DFT results

formula; symmetry; system; functional; remark; result
monoclinic HfO2; P2_1/c; niobium substituting for hafnium, charge -1, spin 1, about C1 symmetry, nucleus: O with 3 Hf at 2.11 to 2.21 Å and 1 Nb at 2.26 Å, 2.26 Å from the atom with the most spin; DD-PBE0 on HSE06 geometries; -; "isotropic hyperfine parameter a for ¹⁷O 1.57 MHz; uniaxial hyperfine constant b of the oxygen-17 nucleus (A∥ = a + 2b) 1.01 MHz; electric quadrupole interaction constant eQV_zz/h of O-17 -1.04 MHz; Voronoi atomic spin population ρ 0.047 electrons"
gas-phase dissociation TiCp2Me → TiCpMe + Cp; -; -; PBE0-D3(BJ)//ωB97X-D3(BJ); not checked against measurements; D_0 3.88 eV
the gas-phase oxidative addition Ru(dmbd)(CO)2 + SiH2Cl2 → RuH(SiHCl2)(dmbd)(CO)2; -; dmbd: 2,3-dimethylbutadiene; collision theory for hard spheres 5 Å across; "not checked against measurements; no saddle was found, and the real rate may be far lower; may be far slower at low pressure"; "log10 rate constant (upper bound, cm3 molecule-1 s-1, 100 °C, high-P limit) -9.6; log10 rate constant (upper bound, cm3 molecule-1 s-1, 200 °C, high-P limit) -9.5; log10 rate constant (upper bound, cm3 molecule-1 s-1, 300 °C, high-P limit) -9.5; log10 rate constant (upper bound, cm3 molecule-1 s-1, 400 °C, high-P limit) -9.5"
B substituting for Si at the tetragonal WSi2(110)/N-terminated TiN(111) coincidence interface; -; solute coverage 1 atom per 0.71 nm², 4:9 coincidence cell, 0.2° rotation, TiN strained 1.2% and 0.4%; PBEsol; "the same calculation in r2SCAN missed its lab check; an idealized interface, with no sites tried inside the TiN"; free-surface minus interface segregation energy per solute atom (Rice-Wang, negative = embrittling), with the solute on the TiN fracture surface 2.57 eV
ligand-to-surface H transfer converting Ta(CH3CH(CH2)CH3)Br4* to Ta(CH3C(CH2)CH3)Br4* + H* on Al3Ta(110) (Al-terminated); -; -; rev-vdW-DF2; this method puts whole depositions too far uphill; reaction energy relative to isolated adsorbed species, without coadsorbate interactions 0.54 eV
one H2S molecule on a defect-free, unsupported hexagonal SiO2 bilayer membrane; -; at the equilibrium physisorption geometry; HSE06-D3(BJ) on r2SCAN+rVV10 geometries; -; calculated Γ–Γ electronic gap with 84 membrane atoms per supercell 4.97 eV
the gas-phase dissociative ionization e⁻ + AlMe2(CH2Ph) → AlMe2⁺ + CH2Ph + 2 e⁻; -; -; B2GP-PLYP-D3(BJ)//ωB97X-D3(BJ); "not checked against measurements; spin-contaminated"; thermochemical threshold at 0 K 9.26 eV
Rh; Fm-3m; Rh-site Sb impurity at the 60° dislocation (b = 1/2⟨110⟩), slip vector 1/2⟨110⟩ on (111), line sense along ⟨110⟩, one defect per 8.0 Å of dislocation length; PBEsol; -; "Sb nearest-neighbour distance at the dislocation core 2.62 angstrom; Löwdin Q(Sb), core site 0.12 e; lowest-energy site to core center distance 3.0 angstrom; excess Voronoi volume of its most stable site in the clean dislocation core 7.3 %"
RhAl; Pm-3m; (111) surface, outer planes as cut: Al/Rh/Al/Rh at depths of 0.0/0.9/1.7/2.6 Å; r2SCAN+rVV10//rev-vdW-DF2; not checked against measurements; workfunction 4.64 eV
lithium- and zirconium-codoped wurtzite GaN, with 4.17% and 8.33% of cation sites occupied, respectively; -; no applied stress, one SQS realization with cell contents Ga42Zr4Li2N48, uniformly poled (one domain); r2SCAN; the same calculation in r2SCAN+rVV10 missed its lab check; "piezoelectric charge constant d33 4.3 pm/V; piezoelectric charge constant d31 -2.0 pm/V; piezoelectric charge constant d15 -3.2 pm/V; d33,f with in-plane substrate clamping, along c 3.09 pm/V"
the reaction AlH(Me-amd)* → AlH* + Me-amd* on Ir(111); -; Me-amd: N,N'-dimethylacetamidinate; r2SCAN+rVV10//rev-vdW-DF2; "the same calculation in rev-vdW-DF2 missed its lab check; a bond is so stretched that an adsorbate may be little more than its pieces"; E_a from the adsorbed reactant 0.73 eV
Pca2₁ Hf0.75Zr0.25O2 with an uncompensated oxygen-vacancy concentration of 4.69% of the O sublattice; -; fully relaxed Hf24Zr8O61 supercell, one special quasi-random structure; HSE06 on r2SCAN+rVV10 geometries; not checked against measurements; calculated bandgap energy (counting any defect levels) 1.73 eV